Calculated properties

Task: estimate the r2SCAN+D3(BJ) result for C4 Cl3 Co1 Ge1 O4 (R3) (at 2 GPa).
Answer: lowest zone-centre optic mode frequency (negative when imaginary) 74.88 cm-1

Q: What does GLLB-SC give for Br5 Cl1 Ge1 Rb2 (I4mm) (+1.6% biaxial strain in the (001) plane) (remark: doubtful)?
A: The harmonic average of the effective mass of holes over crystal directions is 1.613 m₀.

Q: What does r2SCAN+D3(BJ) give for C4H5F2NO2 (P21/c)?
A: The electron band mass is 2.71 m₀.

Task: estimate the rev-vdW-DF2 result for Pt1 S6 Zr2 (P-31m) (+2% biaxial strain in the (0001) plane, other dimensions held).
Answer: 50th-percentile optical transition energy 3.026 eV, E_strain 6.475 meV per atom and half-trace of the in-plane stress tensor (compression negative) 2.442 GPa

Q: What does DFT-r2SCAN give for Hf1 O8 Ti3 (Cm) (-1% biaxial strain in the (001) plane)?
A: The lattice constant a is 10.44 Å, the cell parameter along the b axis is 3.807 Å, the lattice parameter c is 7.698 Å, the mass density is 5.215 g/cc, the average nearest-neighbor distance ⟨dNN⟩ is 1.937 Å and the shortest center-to-vertex distance in the O coordination polyhedron is 1.905 Å.

Q: What does MACE-MPA-0 (machine-learned potential) give for Mn2 Pt3 (I4/mmm) (remark: not the ground state)?
A: The lowest zone-centre optic mode frequency (negative when imaginary) is 67.07 cm-1.

Task: estimate the PBE+U result for F7 Fe1 Sr1 V1 (C2).
Answer: E_f -3.3 eV/atom

Task: estimate the DFT-PBEsol result for Zr6RuCd2 (P-62m).
Answer: elastic modulus C33 132.0 GPa, elastic modulus C44 36.16 GPa, Poisson's ratio νH in the Hill approximation 0.355, polycrystalline P-wave velocity 4.366 km s⁻¹, S-wave velocity of the polycrystalline material 2.071 km s⁻¹ and Debye temperature from elastic constants 252.0 K

Q: What does DFT-r2SCAN give for SnGeSi4C4 (Cm) (at 6 GPa)?
A: The mean density of states in a window of roughly ±0.2 eV centred on EF is 0.077 states/eV per atom.

Task: estimate the DFT-r2SCAN result for Ta3Ge (I-4).
Answer: incompressibility 211 GPa

Q: What does SevenNet-0 (machine-learned potential) give for Hf1 Ta4 (Fmmm)?
A: The E_f is 0.0 eV/atom.

Task: estimate the DFT-HSE06 result for Nb1 O6 Ta3 (P-1) (+2.4% uniaxial strain along [100]).
Answer: computed direct band gap 1.041 eV

Task: estimate the PET-OMat-S (machine-learned potential) result for As1 In2 P1 (Pmc2_1).
Answer: E − E(Cm ordering) -2.182 meV per atom

Task: estimate the PET-MAD-S 1.6 (machine-learned potential) result for In1 S6 Y3 (Cmc2_1).
Answer: E_f -2.0 eV/atom

Q: What does DFT-PBEsol give for Co5 Ir1 (P4/mmm)?
A: The E_f is 0.1 eV/atom.

Q: What does mBEEF give for Cl1 F1 Na1 (I4/mmm) (-1.6% biaxial strain in the (110) plane) (remark: doubtful: the cell may not be fully relaxed)?
A: The computed direct band gap is 2.941 eV.

Task: estimate the MACE-MPA-0 (machine-learned potential) result for Ag1 Si1 Y1 (P-62m).
Answer: E_f -0.6 eV/atom

Task: estimate the DFT-r2SCAN result for Ag6 Cu1 Sb2 (P-62m) (remark: doubtful).
Answer: mean density of states in a window of roughly ±0.2 eV centred on EF 0.319 states/eV per atom

Q: What does DFT-r2SCAN give for Cl1 H1 Na2 (P4/mmm)?
A: The computed direct band gap is 4.532 eV.

Q: What does MS0 give for Ni4 Ti3 (R-3)?
A: The mean density of states in a window of roughly ±0.4 eV centred on EF is 0.739 states/eV per atom.

Task: estimate the DFT-PBEsol result for Au1 Sr2 Zn1 (P2_1/m) (-1.5% biaxial strain in the (001) plane).
Answer: computed band-gap energy 0.0 eV

Task: estimate the GW (G0W0@HSE06) result for wolframite-type ScTaO4 (P2/c) (-1.2% uniaxial strain along [010]).
Answer: computed direct band gap 6.500 eV

Q: What does DFT-r2SCAN give for Fe4 Ir1 Ti5 (P4/mmm) (remark: doubtful)?
A: The total magnetic moment per atom is 0.2 Bohr magnetons per atom.

Task: estimate the DFT-PBEsol result for Ge1 Si5 (P-3m1) (+2% uniaxial strain along [0001], other dimensions held) (remark: doubtful: the gap is so narrow that the bands may be inverted).
Answer: harmonic average of the effective mass of holes over crystal directions 0.183 m₀

Task: estimate the r2SCAN+D3(BJ) result for Bi2 Te3 (P-3m1) (-1% biaxial strain in the (0001) plane).
Answer: harmonic average of the effective mass of holes over crystal directions 0.330 m₀, E_strain 1.583 meV per atom and half-trace of the in-plane stress tensor (compression negative) -0.706 GPa
In experiments on unstrained Bi2 Te3 (R-3m), the hole mass is 0.21 m_e (300 K).

Task: estimate the rev-vdW-DF2 result for Mo2 Se3 Te5 W2 (Cm).
Answer: harmonic average of the effective mass of holes over crystal directions 1.347 m₀

Task: estimate the DFT-HSE06 result for Ca3IrO6 (Fm-3m) (remark: doubtful: it includes the strain energy of another functional's geometry).
Answer: E_f -1.9 eV/atom

Q: What does DFT-r2SCAN give for Cs3SeO4F (I4/mcm)?
A: The isotropic shear modulus μ (Hill approximation) is 13.45 GPa, the Young's modulus (Voigt–Reuss–Hill average) is 34.45 GPa, the elastic modulus C11 is 38.59 GPa, the elastic modulus C12 is 16.73 GPa and the elastic modulus C13 is 20.44 GPa.

Task: estimate the HISS result for C6H5ClN2 (P-1).
Answer: computed band-gap energy 4.0 eV

Task: estimate the DFT-PBEsol result for KRuO3 (Pm-3m).
Answer: mean density of states in a window of roughly ±0.4 eV centred on EF 0.743 states/eV per atom

Task: estimate the DFT-r2SCAN result for Au9InSn2 (P-6m2) (+1.5% biaxial strain in the (0001) plane).
Answer: lattice constant a 3.646 Å, lattice parameter c 21.91 Å, mass density 13.99 g/cc, average nearest-neighbor distance ⟨dNN⟩ 2.781 Å, shortest center-to-vertex distance in the Sn coordination polyhedron 2.801 Å and maximum first-shell bond length around tin 2.805 Å

Q: What does CAM-B3LYP give for C16H11ClO (P1) (-0.5% biaxial strain in the (001) plane)?
A: The computed direct band gap is 5.775 eV.